Calculated properties

At the Boltzmann equation in PET-MAD, on a structure that the potential relaxed and DFT didn't, with Ir's mass set to 103 level, CuIrO2 (space group P63/mmc) (temperature: 300, grain: 50, mass of: Ir, mass: 103.0) shows a direction-averaged κL (50 nm grains, 300 K, MLIP phonon BTE, one element's mass altered) of 14.18 W/m-K.